Q: What does r²SCAN give for a neutral nickel-on-arsenic antisite in NiZnAs (space group F-43m) (cell size N_atoms = 24)?
A: The DOS within ~0.4 eV of EF is 0.505 states/eV per atom.

Task: estimate the HSE result for phosphorus at the tellurium position (next to 6 Ge) in SnGe3STe3 (space group Pm) (on 1 of 12 sublattice sites).
Answer: calculated E_LUMO − E_HOMO 0.000 eV

Q: What does r²SCAN give for Pt4Zn2CdAl (space group Amm2)?
A: The atomic volume is 15.0 Å³ per atom.

Task: estimate the r2SCANh result for K substituting for Cs in Cs2NpBr6 (space group Fm-3m) (1 in 8).
Answer: M_tot per cell 12 Bohr magnetons and highest spin magnetic moment among all atomic sites 3.114 Bohr magnetons

Q: What does r²SCAN give for Co4Pt5Ni (space group P4/mmm)?
A: The heat of formation is -0.15 eV/atom.

Task: estimate the r²SCAN result for a neutral Se-on-S antisite (site 4 of 5) in CdZn5S5Se (space group Cm) (36-atom cell, from the pure elements).
Answer: formation energy 0.25 eV

Task: estimate the HSE result for the (11-20) surface of RbCoBiCl6 (space group P312) (10.0 Å film).
Answer: calculated E_gap 3.74 eV

Task: estimate the r²SCAN result for La3PSe2 (space group Immm).
Answer: DOS within ~0.4 eV of EF 0.456 states/eV per atom

Task: estimate the PET-OMat-S (machine-learned potential) result for MgAs3P (space group Pc).
Answer: heat of formation -0.22 eV/atom

Q: What does HISS give for Ga4N3As (space group Cm)?
A: The DOS within ~0.4 eV of EF is 0.028 states/eV per atom.

Task: estimate the GGA-PBEsol result for Hf substituting for Lu in M'-LuTaO4 (space group P2/c) (1 in 4) (remark: doubtful: differences from other cells or methods may come from unequal k-meshes, smearings or other settings).
Answer: highest spin magnetic moment among all atomic sites 0.162 Bohr magnetons

Q: What does r2SCAN+SOC give for a (11-20)-oriented surface of RaCd2P2 (space group P-3m1) (8.8-Å-thick slab)?
A: The ionization potential is 3.87 eV.